We ran PBE+D3(BJ) on a 2D form of HfSe6Sn2 in C2/m (2 layers) and found that its electron affinity (EA) is 5.52 eV.

Experimentally, SnO (P4/nmm) has an electron affinity of 3.8 eV (printed film about 4 nm thick, UPS). When a 2D form of alpha-stannous oxide (5 layers) is calculated with rev-vdW-DF2, the electron affinity (EA) is 4.01 eV.

We ran WC on a 2D form of platinum(IV) sulfide and found that its electron affinity (EA) is 4.65 eV.

When a 2D form of diindium pentatelluride is calculated with WC, the electron affinity (EA) is 3.89 eV.

When the (10-10) surface of Cu2InGaO4 in P-3m1 (13.6 Å film) is calculated with rSCAN, the electron affinity (EA) is 4.51 eV.

When the (11-20) face of Al2As2GaP in P3m1 (5.9 Å film) is calculated with HSE06@PBE, the electron affinity (EA) is 4.81 eV.

When BN (cubic, F-43m) is measured, the electron affinity is -0.3 eV. We ran DFT (PBEsol) on the (11-20) surface of w-BN in P63mc (8.9 Å film) and found that its electron affinity (EA) is 2.92 eV.

We ran DFT (PBE) on a slab cut parallel to the (11-20) plane of ordered Mg0.2Zn0.8S (about 8 Å thick (on the ordered crystal's own axes), with Te for the outermost S) and found that its electron affinity (EA) is 3.30 eV.

We ran DFT (PBE) on the (010) surface of InAlN2 in Pna21 (10.0 Å film) and found that its electron affinity (EA) is 4.19 eV.

When the (100) face of ordered Sn0.25Si0.75 in P2/m (11.4 Å film, hydrogen-capped) is calculated with HSE06@PBE, the electron affinity (EA) is 3.61 eV.

We ran PBE+D3(BJ) on the (001) surface of LuN in Fm-3m (14.3 Å film) and found that its electron affinity (EA) is 3.13 eV.

We ran PBE+D3(BJ) on a 2D form of paraguanajuatite (bismuth triselenide) (1 layer) and found that its electron affinity (EA) is 4.99 eV.

When the (11-20) face of ordered HgS0.5Se0.5 in P3m1 (8.5 Å film) is calculated with DFT (LDA), the electron affinity (EA) is 4.99 eV.

When a sheet of SbVC2 in R3m (2 layers) is calculated with DFT (LDA) (remark: doubtful), the electron affinity (EA) is 5.85 eV.

When the neutral In(Lu) defect in a sheet of AsClInLu (36-atom cell) is calculated with DFT (PBEsol) (remark: doubtful), the electron affinity (EA) is 4.75 eV.

When a sheet of GeSb2Te4 in R3m (1 layer) is calculated with rev-vdW-DF2 (remark: doubtful), the electron affinity (EA) is 4.93 eV.

When the (100) face of NbPS4 in I-4 (8.4 Å film) is calculated with hybrid DFT (HSE06) (remark: doubtful: the cells may differ in a second way, such as a distortion that only some of them made, so their differences needn't come from the stated change), the electron affinity (EA) is 5.21 eV.

When the (10-10) face of ordered Si0.5Ge0.5 in R-3m (4.6 Å film, hydrogen-capped) is calculated with DFT (PBEsol), the electron affinity (EA) is 3.09 eV.

When a 2D form of SSeW in Imm2 (2 layers) is calculated with rev-vdW-DF2, the electron affinity (EA) is 3.79 eV.

When a 2D form of ordered InSe0.75S0.25 in Cm (1 layer) is calculated with PBE+D3(BJ) (remark: doubtful), the electron affinity (EA) is 4.36 eV.

We ran revPBE on the (110) face of ordered Sn0.5Ge0.25Si0.25 in C2/m (12.2 Å film, hydrogen-capped) and found that its electron affinity (EA) is 3.69 eV.

We ran DFT (r2SCAN) on the (11-20) face of SeSn3Te2 in P-3m1 (8.9 Å film) and found that its electron affinity (EA) is 3.93 eV.

We ran DFT (LDA) on a sheet of SnSSe in P-3m1 (4 layers) and found that its electron affinity (EA) is 5.23 eV.

We ran hybrid DFT (HSE06) on a sheet of In8Te4Se3S (remark: doubtful) and found that its electron affinity (EA) is 3.82 eV.